Relaxed structures from a DFT study of these cases:
- the reaction Ga(NMe2)* + F* + HNMe2(g) → Ga(NMe2)2* + HF(g) at a top Ga atom (originally bonded to 3 N and 3 F) on GaN(0001), with three F for every four top Ga atoms
- the reaction Ga(NMe2)* + F* + Ga(NMe2)3(g) → Ga(NMe2)2* + GaF(NMe2)2(g) at a top Ga atom (originally bonded to 3 N and 3 F) on GaN(0001), with three F for every four top Ga atoms
- a top Ga atom (originally bonded to 3 N and 3 F) carrying 1 NMe2 (the surface has 1 F fewer) on GaN(0001), with three F for every four top Ga atoms
- a top Ga atom (originally bonded to 3 N and 3 F) carrying 2 NMe2 (the surface has 2 F fewer) on GaN(0001), with three F for every four top Ga atoms

They can include metastable forms and reference structures, such as a clean host or a free molecule. Learned potentials proposed many of the starting structures, and made any amorphous part.

A slab (C4F10Ga64H24N66), relaxed in r2SCAN+rVV10 with the first 76 atoms held:
168
Lattice="12.7081 0 0 -6.3541 11.0056 0 0 0 30" pbc="T T F"
H 1.577 0.924 6
H 4.777 0.924 6
H 7.931 0.924 6
H 11.131 0.924 6
H 0 3.655 6
H 6.354 3.655 6
H -1.6 6.427 6
H 1.6 6.427 6
H 4.754 6.427 6
H 7.954 6.427 6
H -3.177 9.158 6
H 3.177 9.158 6
N 1.592 0.915 7.02
N 4.763 0.915 7.02
N 7.946 0.915 7.02
N 11.117 0.915 7.02
N 0 3.672 7.02
N 3.177 3.668 6.953
N 6.354 3.672 7.02
N 9.531 3.668 6.953
N -1.585 6.418 7.02
N 1.586 6.418 7.02
N 4.769 6.418 7.02
N 7.94 6.418 7.02
N -3.177 9.175 7.02
N 0 9.171 6.953
N 3.177 9.175 7.02
N 6.354 9.171 6.953
Ga 0 1.834 7.64
Ga 6.354 1.834 7.64
Ga 3.177 1.913 7.603
Ga 9.531 1.913 7.603
Ga -1.657 4.546 7.603
Ga 1.657 4.546 7.603
Ga 4.697 4.546 7.603
Ga 8.011 4.546 7.603
Ga -3.177 7.337 7.64
Ga 3.177 7.337 7.64
Ga 0 7.416 7.603
Ga 6.354 7.416 7.603
Ga -4.834 10.049 7.603
Ga -1.52 10.049 7.603
Ga 1.52 10.049 7.603
Ga 4.834 10.049 7.603
N 0 1.834 9.559
N 3.177 1.834 9.559
N 6.354 1.834 9.559
N 9.531 1.834 9.559
N -1.589 4.586 9.559
N 1.589 4.586 9.559
N 4.766 4.586 9.559
N 7.943 4.586 9.559
N -3.177 7.337 9.559
N 0 7.337 9.559
N 3.177 7.337 9.559
N 6.354 7.337 9.559
N -4.766 10.088 9.559
N -1.589 10.088 9.559
N 1.589 10.088 9.559
N 4.766 10.088 9.559
Ga 1.589 0.917 10.197
Ga 4.766 0.917 10.197
Ga 7.943 0.917 10.197
Ga 11.12 0.917 10.197
Ga 0 3.668 10.197
Ga 3.177 3.668 10.197
Ga 6.354 3.668 10.197
Ga 9.531 3.668 10.197
Ga -1.589 6.42 10.197
Ga 1.588 6.42 10.197
Ga 4.765 6.42 10.197
Ga 7.943 6.42 10.197
Ga -3.177 9.171 10.197
Ga 0 9.171 10.197
Ga 3.177 9.171 10.197
Ga 6.354 9.171 10.197
N 7.936 0.922 12.118
N 11.126 0.922 12.118
N 3.177 3.632 12.138
N -0.015 3.654 12.134
N 6.369 3.654 12.135
N 9.531 3.712 12.113
N -1.591 6.432 12.133
N 1.602 6.417 12.147
N 4.752 6.417 12.147
N 7.945 6.432 12.133
N 0.005 9.173 12.136
N 3.177 9.159 12.117
N 6.348 9.173 12.136
N 1.586 0.911 12.183
N 4.769 0.911 12.183
N -3.177 9.19 12.163
Ga 9.531 1.872 12.676
Ga 1.585 4.555 12.737
Ga 4.77 4.555 12.737
Ga -0.009 1.828 12.816
Ga 6.364 1.828 12.819
Ga -1.588 4.602 12.791
Ga 7.942 4.602 12.792
Ga -0.004 7.344 12.762
Ga 6.358 7.344 12.762
Ga -3.177 7.355 12.801
Ga 3.177 7.364 12.8
Ga 1.605 10.086 12.768
Ga 4.749 10.086 12.768
Ga 3.177 1.813 12.864
Ga -4.787 10.071 12.854
Ga -1.567 10.072 12.854
N 9.532 1.936 14.571
N 1.572 4.527 14.662
N 4.782 4.526 14.662
N -1.587 4.617 14.73
N 7.941 4.618 14.73
N -3.177 7.348 14.728
N 0.033 7.311 14.707
N 6.321 7.312 14.707
N 1.65 10.104 14.669
N 4.703 10.105 14.67
N -0.06 1.821 14.79
N 6.416 1.821 14.793
N 3.177 7.341 14.804
N -4.841 10.027 14.822
N -1.514 10.028 14.822
N 3.177 1.814 14.873
Ga 8.071 0.905 15.203
Ga 10.994 0.907 15.198
Ga 1.596 6.344 15.152
Ga 4.758 6.344 15.152
Ga 9.531 3.711 15.333
Ga -0.033 3.668 15.385
Ga 3.177 3.697 15.386
Ga 6.387 3.669 15.386
Ga -1.592 6.441 15.362
Ga 7.946 6.442 15.362
Ga 0.163 9.119 15.416
Ga 6.19 9.119 15.418
Ga -3.177 9.155 15.444
Ga 1.536 0.87 15.452
Ga 4.819 0.87 15.453
Ga 3.176 9.198 15.701
F 9.523 0.349 16.593
F 3.175 4.725 16.879
N 1.398 8.829 17.002
N 4.953 8.827 17.003
F 9.529 3.338 17.054
F 0.172 3.91 17.112
F 6.18 3.924 17.112
F -1.473 6.68 17.104
H 1.772 6.687 17.126
H 4.587 6.684 17.125
F 7.826 6.687 17.104
F 1.249 0.84 17.19
F 5.096 0.848 17.192
F -3.173 9.299 17.19
H 1.004 10.855 17.577
H 5.34 10.855 17.58
C 1.359 7.542 17.71
C 4.993 7.541 17.711
H 0.352 7.254 18.015
H 6 7.257 18.021
C 1.129 9.871 18.027
C 5.215 9.87 18.03
H 2.022 7.563 18.581
H 4.326 7.558 18.578
H 0.199 9.647 18.556
H 6.143 9.649 18.564
H 1.949 9.93 18.747
H 4.391 9.926 18.744

A slab (C4F10Ga64H24N66), relaxed in r2SCAN+rVV10 with the first 76 atoms held:
168
Lattice="12.7081 0 0 -6.3541 11.0056 0 0 0 30" pbc="T T F"
H 1.577 0.924 6
H 4.777 0.924 6
H 7.931 0.924 6
H 11.131 0.924 6
H 0 3.655 6
H 6.354 3.655 6
H -1.6 6.427 6
H 1.6 6.427 6
H 4.754 6.427 6
H 7.954 6.427 6
H -3.177 9.158 6
H 3.177 9.158 6
N 1.592 0.915 7.02
N 4.763 0.915 7.02
N 7.946 0.915 7.02
N 11.117 0.915 7.02
N 0 3.672 7.02
N 3.177 3.668 6.953
N 6.354 3.672 7.02
N 9.531 3.668 6.953
N -1.585 6.418 7.02
N 1.586 6.418 7.02
N 4.769 6.418 7.02
N 7.94 6.418 7.02
N -3.177 9.175 7.02
N 0 9.171 6.953
N 3.177 9.175 7.02
N 6.354 9.171 6.953
Ga 0 1.834 7.64
Ga 6.354 1.834 7.64
Ga 3.177 1.913 7.603
Ga 9.531 1.913 7.603
Ga -1.657 4.546 7.603
Ga 1.657 4.546 7.603
Ga 4.697 4.546 7.603
Ga 8.011 4.546 7.603
Ga -3.177 7.337 7.64
Ga 3.177 7.337 7.64
Ga 0 7.416 7.603
Ga 6.354 7.416 7.603
Ga -4.834 10.049 7.603
Ga -1.52 10.049 7.603
Ga 1.52 10.049 7.603
Ga 4.834 10.049 7.603
N 0 1.834 9.559
N 3.177 1.834 9.559
N 6.354 1.834 9.559
N 9.531 1.834 9.559
N -1.589 4.586 9.559
N 1.589 4.586 9.559
N 4.766 4.586 9.559
N 7.943 4.586 9.559
N -3.177 7.337 9.559
N 0 7.337 9.559
N 3.177 7.337 9.559
N 6.354 7.337 9.559
N -4.766 10.088 9.559
N -1.589 10.088 9.559
N 1.589 10.088 9.559
N 4.766 10.088 9.559
Ga 1.589 0.917 10.197
Ga 4.766 0.917 10.197
Ga 7.943 0.917 10.197
Ga 11.12 0.917 10.197
Ga 0 3.668 10.197
Ga 3.177 3.668 10.197
Ga 6.354 3.668 10.197
Ga 9.531 3.668 10.197
Ga -1.589 6.42 10.197
Ga 1.588 6.42 10.197
Ga 4.765 6.42 10.197
Ga 7.943 6.42 10.197
Ga -3.177 9.171 10.197
Ga 0 9.171 10.197
Ga 3.177 9.171 10.197
Ga 6.354 9.171 10.197
N 7.936 0.922 12.118
N 11.126 0.922 12.118
N 3.177 3.631 12.138
N -0.015 3.654 12.134
N 6.369 3.654 12.134
N 9.531 3.712 12.114
N -1.591 6.432 12.134
N 1.601 6.416 12.147
N 4.752 6.416 12.146
N 7.945 6.433 12.133
N 0.006 9.173 12.136
N 3.177 9.159 12.118
N 6.348 9.173 12.136
N 1.585 0.911 12.183
N 4.769 0.911 12.183
N -3.177 9.19 12.163
Ga 9.531 1.872 12.677
Ga 1.584 4.555 12.737
Ga 4.769 4.555 12.736
Ga -0.009 1.828 12.817
Ga 6.364 1.828 12.818
Ga -1.589 4.602 12.792
Ga 7.942 4.603 12.791
Ga -0.004 7.344 12.762
Ga 6.358 7.344 12.762
Ga -3.177 7.355 12.801
Ga 3.177 7.364 12.799
Ga 1.605 10.086 12.769
Ga 4.749 10.086 12.768
Ga 3.177 1.812 12.864
Ga -4.787 10.071 12.854
Ga -1.567 10.072 12.854
N 9.532 1.937 14.571
N 1.572 4.526 14.662
N 4.781 4.526 14.661
N -1.587 4.617 14.731
N 7.94 4.619 14.729
N -3.177 7.348 14.728
N 0.033 7.312 14.707
N 6.32 7.311 14.707
N 1.651 10.105 14.671
N 4.704 10.104 14.67
N -0.06 1.821 14.79
N 6.416 1.822 14.791
N 3.177 7.34 14.803
N -4.841 10.027 14.821
N -1.513 10.028 14.821
N 3.177 1.812 14.875
Ga 8.071 0.906 15.203
Ga 10.994 0.906 15.2
Ga 1.597 6.344 15.152
Ga 4.757 6.343 15.152
Ga 9.53 3.712 15.333
Ga -0.033 3.668 15.384
Ga 3.177 3.696 15.385
Ga 6.387 3.669 15.385
Ga -1.592 6.442 15.362
Ga 7.946 6.442 15.362
Ga 0.164 9.119 15.419
Ga 6.19 9.118 15.417
Ga -3.177 9.155 15.444
Ga 1.534 0.868 15.453
Ga 4.821 0.868 15.453
Ga 3.178 9.197 15.701
F 9.532 0.351 16.593
F 3.175 4.727 16.878
N 1.4 8.827 17.004
N 4.952 8.825 17.002
F 9.51 3.346 17.055
F 0.17 3.911 17.112
F 6.174 3.924 17.11
F -1.474 6.684 17.104
H 1.764 6.682 17.123
H 4.58 6.682 17.121
F 7.829 6.693 17.103
F 1.237 0.837 17.189
F 5.121 0.838 17.189
F -3.174 9.311 17.189
H 1.015 10.853 17.587
H 5.34 10.85 17.585
C 1.358 7.539 17.71
C 4.992 7.537 17.707
H 5.999 7.25 18.012
H 0.351 7.256 18.019
C 1.141 9.866 18.034
C 5.217 9.864 18.032
H 2.025 7.555 18.578
H 4.328 7.554 18.577
H 0.215 9.644 18.57
H 6.146 9.641 18.562
H 1.967 9.921 18.746
H 4.395 9.917 18.749

A slab (C4F10Ga64H24N66), relaxed in r2SCAN+rVV10 with the first 76 atoms held:
168
Lattice="12.7081 0 0 -6.3541 11.0056 0 0 0 30" pbc="T T F"
H 1.577 0.924 6
H 4.777 0.924 6
H 7.931 0.924 6
H 11.131 0.924 6
H 0 3.655 6
H 6.354 3.655 6
H -1.6 6.427 6
H 1.6 6.427 6
H 4.754 6.427 6
H 7.954 6.427 6
H -3.177 9.158 6
H 3.177 9.158 6
N 1.592 0.915 7.02
N 4.763 0.915 7.02
N 7.946 0.915 7.02
N 11.117 0.915 7.02
N 0 3.672 7.02
N 3.177 3.668 6.953
N 6.354 3.672 7.02
N 9.531 3.668 6.953
N -1.585 6.418 7.02
N 1.586 6.418 7.02
N 4.769 6.418 7.02
N 7.94 6.418 7.02
N -3.177 9.175 7.02
N 0 9.171 6.953
N 3.177 9.175 7.02
N 6.354 9.171 6.953
Ga 0 1.834 7.64
Ga 6.354 1.834 7.64
Ga 3.177 1.913 7.603
Ga 9.531 1.913 7.603
Ga -1.657 4.546 7.603
Ga 1.657 4.546 7.603
Ga 4.697 4.546 7.603
Ga 8.011 4.546 7.603
Ga -3.177 7.337 7.64
Ga 3.177 7.337 7.64
Ga 0 7.416 7.603
Ga 6.354 7.416 7.603
Ga -4.834 10.049 7.603
Ga -1.52 10.049 7.603
Ga 1.52 10.049 7.603
Ga 4.834 10.049 7.603
N 0 1.834 9.559
N 3.177 1.834 9.559
N 6.354 1.834 9.559
N 9.531 1.834 9.559
N -1.589 4.586 9.559
N 1.589 4.586 9.559
N 4.766 4.586 9.559
N 7.943 4.586 9.559
N -3.177 7.337 9.559
N 0 7.337 9.559
N 3.177 7.337 9.559
N 6.354 7.337 9.559
N -4.766 10.088 9.559
N -1.589 10.088 9.559
N 1.589 10.088 9.559
N 4.766 10.088 9.559
Ga 1.589 0.917 10.197
Ga 4.766 0.917 10.197
Ga 7.943 0.917 10.197
Ga 11.12 0.917 10.197
Ga 0 3.668 10.197
Ga 3.177 3.668 10.197
Ga 6.354 3.668 10.197
Ga 9.531 3.668 10.197
Ga -1.589 6.42 10.197
Ga 1.588 6.42 10.197
Ga 4.765 6.42 10.197
Ga 7.943 6.42 10.197
Ga -3.177 9.171 10.197
Ga 0 9.171 10.197
Ga 3.177 9.171 10.197
Ga 6.354 9.171 10.197
N 4.723 0.923 12.127
N 11.107 0.918 12.14
N 6.332 3.668 12.108
N 9.545 3.656 12.102
N -1.575 6.444 12.123
N 4.78 6.409 12.133
N 7.991 6.406 12.101
N 3.165 9.156 12.141
N 6.357 9.172 12.125
N 1.575 0.914 12.171
N 7.944 0.925 12.152
N 0.019 3.657 12.153
N 3.153 3.68 12.19
N 1.614 6.42 12.163
N -3.198 9.153 12.151
N 0.014 9.204 12.163
Ga 6.321 1.839 12.723
Ga -1.586 4.593 12.723
Ga 7.95 4.564 12.709
Ga 6.402 7.315 12.701
Ga -1.622 10.096 12.745
Ga -0.027 1.821 12.831
Ga 3.151 1.847 12.839
Ga 9.537 1.856 12.801
Ga 4.764 4.582 12.815
Ga -3.165 7.317 12.825
Ga 0.021 7.343 12.757
Ga 3.217 7.336 12.848
Ga -4.78 10.081 12.814
Ga 1.631 10.107 12.823
Ga 4.751 10.079 12.77
Ga 1.566 4.606 12.882
N 6.253 1.85 14.624
N 7.96 4.512 14.581
N -1.604 4.625 14.605
N 6.518 7.297 14.595
N 0.02 7.412 14.697
N -1.655 10.092 14.695
N 4.745 10.054 14.668
N -0.077 1.796 14.792
N 3.136 1.843 14.826
N 9.5 1.886 14.768
N 4.785 4.571 14.784
N -3.149 7.292 14.792
N 3.304 7.316 14.774
N -4.804 10.055 14.805
N 1.504 4.644 14.92
N 1.615 10.169 14.856
Ga -0.021 9.247 15.102
Ga 6.273 9.076 15.197
Ga 7.855 1.081 15.262
Ga 6.428 3.67 15.327
Ga 4.967 6.443 15.331
Ga 10.993 0.843 15.439
Ga 1.527 0.905 15.411
Ga 4.745 0.912 15.357
Ga -0.164 3.652 15.38
Ga 3.152 3.715 15.432
Ga 9.569 3.755 15.405
Ga 7.991 6.245 15.368
Ga -1.533 6.381 15.361
Ga -3.203 9.126 15.384
Ga 1.614 6.59 15.48
Ga 3.23 9.169 15.707
F 6.466 5.683 16.615
F 5.213 8.206 16.65
F 7.522 2.813 16.669
F -1.503 3.095 16.713
F 9.274 5.255 16.663
F -0.584 5.926 16.864
F 5.453 0.581 16.977
N 1.995 7.859 17.033
N 3.856 10.886 17.042
F -3.015 9.008 17.141
H 0.282 9.189 17.135
F 1.387 0.911 17.178
F 3.298 3.911 17.192
H 8.148 0.463 17.27
H 5.864 10.327 17.539
H 3.608 6.578 17.6
C 0.862 8.46 17.743
C 9.125 0.525 17.786
H 9.325 1.577 18.008
C 4.944 10.654 18.022
C 2.795 7.145 18.055
H 0.15 7.711 18.096
H 11.537 0.58 18.543
H 2.172 6.431 18.601
H 1.205 9.066 18.587
H 8.945 0.002 18.731
H 3.236 7.848 18.767
H 4.659 9.894 18.753

A slab (C4F10Ga64H24N66), relaxed in r2SCAN+rVV10 with the first 76 atoms held:
168
Lattice="12.7081 0 0 -6.3541 11.0056 0 0 0 30" pbc="T T F"
H 1.577 0.924 6
H 4.777 0.924 6
H 7.931 0.924 6
H 11.131 0.924 6
H 0 3.655 6
H 6.354 3.655 6
H -1.6 6.427 6
H 1.6 6.427 6
H 4.754 6.427 6
H 7.954 6.427 6
H -3.177 9.158 6
H 3.177 9.158 6
N 1.592 0.915 7.02
N 4.763 0.915 7.02
N 7.946 0.915 7.02
N 11.117 0.915 7.02
N 0 3.672 7.02
N 3.177 3.668 6.953
N 6.354 3.672 7.02
N 9.531 3.668 6.953
N -1.585 6.418 7.02
N 1.586 6.418 7.02
N 4.769 6.418 7.02
N 7.94 6.418 7.02
N -3.177 9.175 7.02
N 0 9.171 6.953
N 3.177 9.175 7.02
N 6.354 9.171 6.953
Ga 0 1.834 7.64
Ga 6.354 1.834 7.64
Ga 3.177 1.913 7.603
Ga 9.531 1.913 7.603
Ga -1.657 4.546 7.603
Ga 1.657 4.546 7.603
Ga 4.697 4.546 7.603
Ga 8.011 4.546 7.603
Ga -3.177 7.337 7.64
Ga 3.177 7.337 7.64
Ga 0 7.416 7.603
Ga 6.354 7.416 7.603
Ga -4.834 10.049 7.603
Ga -1.52 10.049 7.603
Ga 1.52 10.049 7.603
Ga 4.834 10.049 7.603
N 0 1.834 9.559
N 3.177 1.834 9.559
N 6.354 1.834 9.559
N 9.531 1.834 9.559
N -1.589 4.586 9.559
N 1.589 4.586 9.559
N 4.766 4.586 9.559
N 7.943 4.586 9.559
N -3.177 7.337 9.559
N 0 7.337 9.559
N 3.177 7.337 9.559
N 6.354 7.337 9.559
N -4.766 10.088 9.559
N -1.589 10.088 9.559
N 1.589 10.088 9.559
N 4.766 10.088 9.559
Ga 1.589 0.917 10.197
Ga 4.766 0.917 10.197
Ga 7.943 0.917 10.197
Ga 11.12 0.917 10.197
Ga 0 3.668 10.197
Ga 3.177 3.668 10.197
Ga 6.354 3.668 10.197
Ga 9.531 3.668 10.197
Ga -1.589 6.42 10.197
Ga 1.588 6.42 10.197
Ga 4.765 6.42 10.197
Ga 7.943 6.42 10.197
Ga -3.177 9.171 10.197
Ga 0 9.171 10.197
Ga 3.177 9.171 10.197
Ga 6.354 9.171 10.197
N 7.937 0.946 12.126
N 11.119 0.909 12.123
N -0.02 3.635 12.139
N 3.165 3.637 12.136
N 6.361 3.669 12.137
N 9.54 3.72 12.127
N -1.568 6.418 12.117
N 1.597 6.414 12.133
N 7.935 6.428 12.125
N 3.178 9.15 12.126
N 0.014 9.205 12.117
N 6.364 9.169 12.145
N 1.59 0.884 12.189
N 4.761 0.926 12.178
N 4.729 6.425 12.156
N -3.159 9.175 12.161
Ga 9.545 1.881 12.693
Ga 1.567 4.562 12.749
Ga 4.752 4.565 12.739
Ga -3.158 7.32 12.75
Ga 0.009 7.37 12.724
Ga -0.007 1.804 12.824
Ga 6.349 1.847 12.803
Ga -1.57 4.605 12.821
Ga 7.943 4.605 12.79
Ga 6.342 7.337 12.762
Ga 3.138 7.357 12.849
Ga -1.558 10.088 12.828
Ga 1.617 10.1 12.756
Ga 4.756 10.07 12.781
Ga 3.16 1.823 12.858
Ga -4.761 10.043 12.873
N 9.547 1.95 14.606
N 0.054 7.419 14.616
N 1.537 4.526 14.657
N 4.753 4.534 14.666
N 7.936 4.623 14.737
N -3.139 7.256 14.653
N 6.298 7.282 14.704
N 4.743 10.065 14.68
N 1.678 10.155 14.656
N -0.045 1.763 14.781
N 6.383 1.856 14.795
N -1.56 4.64 14.784
N -1.498 10.076 14.799
N 3.15 1.832 14.863
N 3.1 7.327 14.878
N -4.746 9.947 14.886
Ga 8.04 0.951 15.129
Ga 11.013 0.877 15.241
Ga 4.703 6.353 15.168
Ga 9.543 3.738 15.342
Ga 1.47 6.316 15.308
Ga 7.948 6.454 15.316
Ga 4.781 0.907 15.425
Ga -0.019 3.639 15.427
Ga 3.132 3.72 15.372
Ga 6.363 3.706 15.377
Ga -1.462 6.517 15.396
Ga -3.039 9.032 15.351
Ga 0.191 9.158 15.414
Ga 1.547 0.843 15.47
Ga 6.226 9.077 15.454
Ga 3.2 9.216 15.709
F 9.822 0.371 16.661
F 0.05 5.94 16.653
F -1.831 8.104 16.686
F 3.11 4.797 16.851
F 8.013 7.119 16.983
N 5.03 8.765 17.044
N 1.489 9.063 17.025
F 0.297 3.256 17.116
F 9.501 3.541 17.095
F 6.209 4.043 17.103
H 4.587 6.627 17.12
H 7.351 0.145 17.242
F 1.45 0.532 17.207
F 4.908 0.799 17.185
H 2.025 7.048 17.529
C 5.072 7.449 17.696
H 5.471 10.75 17.716
C 1.189 10.257 17.85
H 6.085 7.122 17.937
C 1.573 7.939 17.976
C 5.309 9.753 18.117
H 0.595 7.66 18.369
H 0.273 10.099 18.425
H 2.015 10.495 18.521
H 4.462 7.452 18.604
H 6.217 9.473 18.659
H 2.219 8.224 18.814
H 4.476 9.798 18.823
